Relaxed structures from a DFT study of these cases:
- the reaction Sn(dmae)2* + F* + Hdmae(g) → Sn(dmae)3* + HF(g) (dmae = 2-dimethylaminoethoxide) at a top Sn atom (originally bonded to 6 F) on SnF4(001)
- the reaction Sn(dmae)3* + F* → Sn vacancy + SnF(dmae)3(g) (dmae = 2-dimethylaminoethoxide) at a top Sn atom (originally bonded to 6 F) on SnF4(001)
- the reaction Sn* + 4 F* → Sn vacancy + SnF4(g) at a top Sn atom (originally bonded to 6 F) on SnF4(001)
- the reaction Sn* + 4 F* + 3 Hdmae(g) → Sn vacancy + SnF(dmae)3(g) + 3 HF(g) (dmae = 2-dimethylaminoethoxide) at a top Sn atom (originally bonded to 6 F) on SnF4(001)
- the etch reaction SnF4(s) + 3 Hdmae(g) → SnF(dmae)3(g) + 3 HF(g) (dmae = 2-dimethylaminoethoxide) of bulk SnF4 (I4/mmm)
- a top Sn atom (originally bonded to 6 F) carrying 2 dmae (the surface has 2 F fewer; dmae = 2-dimethylaminoethoxide) on SnF4(001)
- a top Sn atom (originally bonded to 6 F) carrying 3 dmae (the surface has 3 F fewer; dmae = 2-dimethylaminoethoxide) on SnF4(001)

They can include metastable forms and reference structures, such as a clean host or a free molecule. Learned potentials proposed many of the starting structures, and made any amorphous part.

A slab (C12F117H30N3O3Sn30), relaxed in r2SCAN+rVV10 with the first 40 atoms held:
195
Lattice="12.8433 0 0 0.0001 12.8432 0 0 0 30" pbc="T T F"
F 6.421 -0.001 6
F 2.568 1.284 6
F 11.558 2.568 6
F 7.705 3.852 6
F 3.853 5.136 6
F 0 6.421 6
F 8.99 7.705 6
F 5.137 8.99 6
F 1.284 10.274 6
F 10.274 11.558 6
Sn 6.421 -0.001 7.871
F 4.495 0.642 7.851
F 10.916 0.641 7.852
Sn 2.568 1.284 7.872
F 0.641 1.926 7.852
F 7.064 1.926 7.851
Sn 11.558 2.568 7.872
F 3.21 3.21 7.852
F 9.632 3.211 7.852
Sn 7.705 3.852 7.872
F 5.779 4.495 7.852
F 12.201 4.494 7.852
Sn 3.852 5.137 7.872
F 1.926 5.779 7.852
F 8.348 5.779 7.852
Sn -0.001 6.421 7.871
F 4.495 7.063 7.851
F 10.916 7.063 7.852
Sn 8.99 7.705 7.872
F 0.642 8.347 7.852
F 7.063 8.348 7.852
Sn 5.137 8.989 7.872
F 3.21 9.632 7.852
F 9.633 9.632 7.852
Sn 1.284 10.274 7.872
F 5.779 10.916 7.852
F 12.201 10.916 7.852
Sn 10.274 11.558 7.872
F 1.927 12.2 7.852
F 8.348 12.2 7.852
F 0 0.006 9.794
F 6.418 0 9.761
F 2.572 1.285 9.761
F 8.984 1.264 9.814
F 5.134 2.556 9.811
F 11.561 2.571 9.762
F 1.295 3.854 9.763
F 7.697 3.853 9.762
F 3.85 5.133 9.762
F 10.257 5.155 9.796
F 0.003 6.421 9.761
F 6.426 6.431 9.809
F 2.571 7.703 9.813
F 8.988 7.712 9.761
F 5.143 8.988 9.762
F 11.554 8.977 9.803
F 1.29 10.273 9.762
F 10.269 11.552 9.762
F 7.693 10.286 9.854
F 3.866 11.571 9.863
Sn 1.278 3.853 11.65
F 12.199 4.514 11.649
F 10.91 0.632 11.699
Sn 8.989 1.287 11.705
F 0.654 1.916 11.689
F 7.053 1.892 11.712
Sn 5.136 2.571 11.699
F 3.198 3.179 11.695
F 9.62 3.209 11.661
F 5.765 4.505 11.692
Sn 10.272 5.137 11.686
F 1.914 5.782 11.712
F 8.359 5.814 11.713
Sn 6.424 6.425 11.698
F 4.494 7.054 11.718
F 10.933 7.06 11.721
Sn 2.569 7.707 11.703
F 0.639 8.332 11.711
F 7.076 8.349 11.738
Sn 11.559 8.992 11.692
F 3.236 9.626 11.704
F 9.626 9.615 11.721
Sn 7.703 10.278 11.744
F 12.218 10.916 11.657
F 1.934 12.238 11.718
Sn 12.839 12.841 11.685
F 4.507 0.639 11.772
F 5.78 10.938 11.773
Sn 3.848 11.56 11.755
F 8.32 12.211 11.757
F 1.192 3.843 13.525
F 8.974 1.291 13.594
F 11.523 2.549 13.639
F 5.207 2.596 13.582
F 7.719 3.899 13.628
F 10.281 5.045 13.568
F 6.409 6.451 13.582
F 2.603 7.718 13.586
F 11.606 9.097 13.572
F 7.728 10.27 13.631
F 3.766 11.531 13.642
F 12.841 12.819 13.572
F 3.726 4.931 13.723
F 1.363 10.263 13.668
F 10.293 11.546 13.678
F 9.263 7.617 13.831
F 5.217 9.083 13.782
F 2.763 1.384 13.905
F 12.677 6.524 13.877
F 6.144 12.645 14.06
F 7.017 1.939 15.51
Sn 11.563 2.588 15.523
Sn 7.624 3.882 15.514
F 10.861 0.641 15.624
F 9.599 3.221 15.645
F 5.766 4.718 15.565
Sn 3.674 4.862 15.606
F 4.426 6.971 15.58
Sn 5.298 8.816 15.648
Sn 1.405 10.296 15.551
F 12.278 10.899 15.627
Sn 10.303 11.508 15.563
F 0.528 1.636 15.651
F 12.495 4.366 15.671
F 8.213 5.811 15.695
F 1.919 5.968 15.687
Sn 9.393 7.555 15.712
F 7.208 8.167 15.666
F 0.996 8.344 15.739
F 9.422 9.69 15.682
F 8.397 12.24 15.715
F 1.899 12.267 15.683
Sn 2.646 1.477 15.786
F 2.113 3.505 15.816
Sn 12.715 6.506 15.765
F 3.409 9.727 15.765
F 11.382 8.147 15.937
Sn 6.378 12.803 15.925
F 4.273 2.785 16.014
F 10.67 5.948 15.964
O 4.309 0.213 16.395
O 6.098 10.662 16.393
F 11.531 2.534 17.431
F 7.542 3.812 17.413
H 7.628 9.664 17.413
F 3.822 5.083 17.498
H 5.741 6.352 17.537
F 1.444 10.349 17.469
F 10.416 11.519 17.461
H 8.478 1.606 17.617
F 0.081 6.392 17.641
F 9.096 7.725 17.583
C 6.762 10.289 17.633
H 3.287 11.785 17.675
C 4.008 12.604 17.732
O 6.744 0.452 17.793
H 3.404 7.262 17.798
N 5.199 8.385 17.834
H 0.168 0.909 17.903
N 2.216 1.43 17.968
H 7.086 7.422 18.001
H 1.269 12.357 18.005
H 0.984 3.147 18.084
H 3.181 9.01 18.06
H 7.101 11.193 18.136
C 8.044 0.827 18.249
C 6.037 7.191 18.156
H 4.918 12.26 18.211
H 8.717 12.809 18.244
C 1.086 0.528 18.338
H 2.727 3.468 18.291
C 3.8 8.147 18.287
C 3.49 0.923 18.545
H 4.224 1.731 18.517
C 1.915 2.783 18.512
C 5.759 9.584 18.516
H 4.925 10.249 18.734
H 9.751 3.275 18.784
H 5.861 6.94 19.205
H 10.64 0.852 19.275
H 0.999 0.548 19.428
H 3.82 7.979 19.367
H 6.22 9.274 19.458
H 3.311 0.629 19.584
H 1.799 2.682 19.594
C 7.864 1.354 19.677
H 7.099 2.134 19.66
C 9.412 3.235 19.828
H 8.55 3.893 19.931
H 7.495 0.53 20.301
C 10.193 0.991 20.272
N 9.062 1.899 20.281
H 10.222 3.618 20.454
H 9.884 0.012 20.645
H 10.969 1.384 20.935

A molecule (C12FH30N3O3Sn), relaxed in r2SCAN+rVV10:
50
C12FH30N3O3Sn
Sn -0.505 -0.525 -0.588
F 0.989 -1.571 0.184
O -1.881 0.498 -1.687
C -1.55 0.518 -3.041
C -1.071 -0.861 -3.498
N 0.069 -1.308 -2.659
C 0.201 -2.776 -2.656
C 1.333 -0.692 -3.097
H -0.781 1.277 -3.26
H -2.435 0.776 -3.637
H -0.779 -0.87 -4.556
H -1.879 -1.576 -3.34
H 1.017 -3.051 -1.991
H -0.719 -3.212 -2.277
H 0.409 -3.136 -3.67
H 2.123 -0.981 -2.406
H 1.584 -1.035 -4.106
H 1.239 0.391 -3.083
O 0.646 1.114 -0.636
C 2.014 1.184 -0.327
C 2.276 2.038 0.903
N 1.818 1.447 2.156
C 2.59 0.265 2.509
C 1.873 2.425 3.226
H 2.542 1.666 -1.164
H 2.46 0.192 -0.197
H 1.75 2.988 0.77
H 3.361 2.264 0.953
H 2.449 -0.518 1.766
H 2.243 -0.118 3.471
H 3.669 0.489 2.603
H 2.901 2.779 3.424
H 1.261 3.291 2.969
H 1.485 1.988 4.148
O -1.722 -2.139 -0.387
C -2.696 -2.048 0.606
C -2.937 -0.601 1.041
N -1.641 0.073 1.28
C -1.798 1.535 1.369
C -0.969 -0.445 2.487
H -2.418 -2.657 1.481
H -3.654 -2.442 0.24
H -3.553 -0.553 1.948
H -3.428 -0.054 0.235
H -0.812 1.976 1.505
H -2.23 1.9 0.439
H -2.446 1.79 2.215
H -0.042 0.113 2.615
H -1.619 -0.31 3.359
H -0.738 -1.5 2.359

A molecule (C12FH30N3O3Sn), relaxed in r2SCAN+rVV10:
50
C12FH30N3O3Sn
Sn 0.183 0.083 1.152
F 1.013 -1.671 1.529
O -0.483 0.199 3.064
C -1.81 -0.179 3.26
C -2.639 -0.001 1.988
N -1.954 -0.643 0.841
C -2.026 -2.113 0.922
C -2.505 -0.174 -0.443
H -2.269 0.444 4.039
H -1.879 -1.223 3.609
H -2.707 1.063 1.752
H -3.648 -0.416 2.098
H -1.522 -2.464 1.82
H -1.522 -2.539 0.057
H -3.073 -2.435 0.929
H -3.573 -0.413 -0.499
H -2.36 0.903 -0.514
H -1.971 -0.659 -1.261
O -0.362 1.996 0.729
C 0.749 2.837 0.65
C 1.725 2.551 1.793
N 2.107 1.116 1.791
C 3.163 0.835 0.801
C 2.537 0.661 3.125
H 1.265 2.737 -0.32
H 0.432 3.884 0.739
H 2.626 3.175 1.736
H 1.214 2.741 2.738
H 2.84 1.16 -0.185
H 3.334 -0.24 0.771
H 4.087 1.348 1.088
H 2.753 -0.405 3.076
H 1.727 0.82 3.833
H 3.433 1.209 3.438
O 0.686 -0.101 -0.781
C 1.059 -1.319 -1.374
C 0.907 -1.246 -2.884
N -0.468 -0.984 -3.313
C -0.759 -1.622 -4.585
C -0.733 0.446 -3.406
H 2.107 -1.575 -1.144
H 0.451 -2.157 -1.008
H 1.596 -0.487 -3.295
H 1.219 -2.214 -3.287
H -0.622 -2.701 -4.504
H -1.797 -1.428 -4.861
H -0.117 -1.251 -5.405
H -0.483 0.925 -2.462
H -0.141 0.919 -4.211
H -1.791 0.608 -3.627
